{"compound": "O-site vacancy in the amorphous phase of InGaZnO4", "system": "realization no. 8 of the 168-atom cell, electron chemical potential at the CBM, atomic reference ½O2", "method": "DFT-r2SCAN", "remark": "a learned potential made the glass; not checked against measurements; corrected for the glass's own relaxation; a lower path may be missing", "lowest formation energy plus long-range migration barrier (charge +2) [eV]": 3.45}
{"compound": "O-site vacancy in 1:5 In:Ga amorphous oxide (cation atomic ratio)", "system": "realization no. 6 of the 180-atom cell, electron chemical potential at the CBM, atomic reference ½O2", "method": "HSE06 (relaxed in HSE06)", "remark": "a learned potential made the glass; not checked against measurements; corrected for the glass's own relaxation", "lowest formation energy plus long-range migration barrier (charge +2) [eV]": 4.74}
{"compound": "H interstitial in amorphous In-Ga-Zn-O (In:Ga:Zn = 10:1:1)", "system": "realization no. 5 of the 177-atom cell, electron chemical potential at the CBM, atomic reference ½H2", "method": "DD-PBE0", "remark": "a learned potential made the glass; the activation energy is too high, to judge by measurements", "lowest formation energy plus long-range migration barrier (charge +1) [eV]": 0.03}
{"compound": "a-In-Ga-O (In:Ga = 1:1) containing an H_i defect", "system": "realization no. 6 of the 180-atom cell, electron chemical potential at the CBM, atomic reference ½H2", "method": "DD-PBE0", "remark": "a learned potential made the glass; the activation energy is too high, to judge by measurements", "lowest formation energy plus long-range migration barrier (charge +1) [eV]": 0.86}
{"compound": "a-In-Ga-O (In:Ga = 2:1) containing an H_i defect", "system": "realization no. 2 of the 180-atom cell, electron chemical potential at the CBM, atomic reference ½H2", "method": "HSE06 (relaxed in HSE06)", "remark": "a learned potential made the glass; the activation energy is too high, to judge by measurements", "lowest formation energy plus long-range migration barrier (charge +1) [eV]": 0.16}
{"compound": "H interstitial in amorphous In-Ga-Zn-O (In:Ga:Zn = 1:1:2)", "system": "realization no. 2 of the 162-atom cell, electron chemical potential at the CBM, atomic reference ½H2", "method": "HSE06 (relaxed in HSE06)", "remark": "a learned potential made the glass; the activation energy is too high, to judge by measurements", "lowest formation energy plus long-range migration barrier (charge +1) [eV]": 0.39}
{"compound": "H interstitial in amorphous In-Ga-Zn-O (In:Ga:Zn = 4:1:1)", "system": "realization no. 7 of the 174-atom cell, electron chemical potential at the CBM, atomic reference ½H2", "method": "DFT-r2SCAN", "remark": "a learned potential made the glass; the activation energy is too high, to judge by measurements; corrected for the glass's own relaxation", "lowest formation energy plus long-range migration barrier (charge +1) [eV]": -0.27}
{"compound": "interstitial H in amorphous Ga-Zn oxide (Ga:Zn = 1:5)", "system": "150-atom sample no. 2, Fermi level at the conduction band minimum, against ½H2", "method": "DFT-HSE06", "remark": "a learned potential made the glass; the activation energy is too high, to judge by measurements", "lowest formation energy plus long-range migration barrier (charge +1) [eV]": 0.46}
{"compound": "an O vacancy in amorphous Ga-Zn oxide (Ga:Zn = 1:1)", "system": "162-atom sample no. 4, Fermi level at the conduction band minimum, against ½O2", "method": "DD-PBE0", "remark": "a learned potential made the glass; not checked against measurements; corrected for the glass's own relaxation", "lowest formation energy plus long-range migration barrier (charge +2) [eV]": 6.23}
{"compound": "O-site vacancy in 2:1 In:Zn amorphous oxide (cation atomic ratio)", "system": "sample average, E_F set to the CBM, μ = ½E(O2)", "method": "HSE06 (relaxed in HSE06)", "remark": "a learned potential made the glass; not checked against measurements", "lowest formation energy plus long-range migration barrier (charge +2) [eV]": 2.44}
{"compound": "H interstitial in amorphous In-Ga-Zn-O (In:Ga:Zn = 2:2:1)", "system": "realization no. 6 of the 168-atom cell, electron chemical potential at the CBM, atomic reference ½H2", "method": "HSE06 (relaxed in HSE06)", "remark": "a learned potential made the glass; the activation energy is too high, to judge by measurements; corrected for the glass's own relaxation", "lowest formation energy plus long-range migration barrier (charge +1) [eV]": 0.19}
{"compound": "a-In-Ga-O (In:Ga = 1:2) containing an H_i defect", "system": "realization no. 4 of the 180-atom cell, electron chemical potential at the CBM, atomic reference ½H2", "method": "DFT-HSE06", "remark": "a learned potential made the glass; the activation energy is too high, to judge by measurements", "lowest formation energy plus long-range migration barrier (charge +1) [eV]": 0.52}
{"compound": "a-Ga-Zn-O (Ga:Zn = 5:1) containing an H_i defect", "system": "realization no. 2 of the 174-atom cell, electron chemical potential at the CBM, atomic reference ½H2", "method": "DFT-HSE06", "remark": "a learned potential made the glass; the activation energy is too high, to judge by measurements", "lowest formation energy plus long-range migration barrier (charge +1) [eV]": 0.91}
{"compound": "H interstitial in amorphous In-Ga-Zn-O (In:Ga:Zn = 5:1:3)", "system": "sample average, E_F set to the CBM, μ = ½E(H2)", "method": "DD-PBE0", "remark": "a learned potential made the glass; the activation energy is too high, to judge by measurements", "lowest formation energy plus long-range migration barrier (charge +1) [eV]": 0.35}
{"compound": "an O vacancy in amorphous In-Ga-Zn oxide (In:Ga:Zn = 1:4:1)", "system": "174-atom sample no. 6, Fermi level at the conduction band minimum, against ½O2", "method": "DFT-r2SCAN", "remark": "a learned potential made the glass; not checked against measurements", "lowest formation energy plus long-range migration barrier (charge +2) [eV]": 4.45}
{"compound": "O vacancy in amorphous In–Ga–Zn–O with a cation ratio In:Ga:Zn of 1:3:6", "system": "realization no. 6 of the 154-atom cell, electron chemical potential at the CBM, atomic reference ½O2", "method": "DD-PBE0", "remark": "a learned potential made the glass; not checked against measurements; corrected for the glass's own relaxation", "lowest formation energy plus long-range migration barrier (charge +2) [eV]": 4.65}
{"compound": "H interstitial in amorphous In-Ga-Zn-O (In:Ga:Zn = 3:1:2)", "system": "realization no. 4 of the 168-atom cell, electron chemical potential at the CBM, atomic reference ½H2", "method": "DFT-r2SCAN", "remark": "a learned potential made the glass; the activation energy is too high, to judge by measurements", "lowest formation energy plus long-range migration barrier (charge +1) [eV]": -0.36}
{"compound": "H interstitial in amorphous In-Ga-Zn-O (In:Ga:Zn = 3:2:1)", "system": "realization no. 1 of the 174-atom cell, electron chemical potential at the CBM, atomic reference ½H2", "method": "HISS", "remark": "a learned potential made the glass; the activation energy is too high, to judge by measurements", "lowest formation energy plus long-range migration barrier (charge +1) [eV]": 0.56}
{"compound": "O-site vacancy in the amorphous phase of Ga2O3", "system": "realization no. 8 of the 180-atom cell, electron chemical potential at the CBM, atomic reference ½O2", "method": "DFT-r2SCAN", "remark": "a learned potential made the glass; not checked against measurements", "lowest formation energy plus long-range migration barrier (charge +2) [eV]": 5.18}
{"compound": "O vacancy in amorphous In–Ga–Zn–O with a cation ratio In:Ga:Zn of 1:1:4", "system": "realization no. 1 of the 156-atom cell, electron chemical potential at the CBM, atomic reference ½O2", "method": "HSE06 (relaxed in HSE06)", "remark": "a learned potential made the glass; not checked against measurements; the highest saddle's energy is only estimated", "lowest formation energy plus long-range migration barrier (charge +2) [eV]": 3.90}
{"compound": "O-site vacancy in 1:2 Ga:Zn amorphous oxide (cation atomic ratio)", "system": "realization no. 7 of the 156-atom cell, electron chemical potential at the CBM, atomic reference ½O2", "method": "DFT-r2SCAN", "remark": "a learned potential made the glass; not checked against measurements; corrected for the glass's own relaxation", "lowest formation energy plus long-range migration barrier (charge +2) [eV]": 4.07}
{"compound": "O vacancy in amorphous In–Ga–Zn–O with a cation ratio In:Ga:Zn of 5:1:6", "system": "realization no. 5 of the 162-atom cell, electron chemical potential at the CBM, atomic reference ½O2", "method": "DFT-r2SCAN", "remark": "a learned potential made the glass; not checked against measurements", "lowest formation energy plus long-range migration barrier (charge +2) [eV]": 2.91}
{"compound": "H interstitial in amorphous In-Ga-Zn-O (In:Ga:Zn = 2:3:1)", "system": "sample average, E_F set to the CBM, μ = ½E(H2)", "method": "DFT-r2SCAN", "remark": "a learned potential made the glass; the activation energy is too high, to judge by measurements", "lowest formation energy plus long-range migration barrier (charge +1) [eV]": 0.20}
{"compound": "interstitial H in amorphous Ga-Zn oxide (Ga:Zn = 2:1)", "system": "168-atom sample no. 1, Fermi level at the conduction band minimum, against ½H2", "method": "HISS", "remark": "a learned potential made the glass; the activation energy is too high, to judge by measurements; the highest saddle's energy is only estimated", "lowest formation energy plus long-range migration barrier (charge +1) [eV]": 1.63}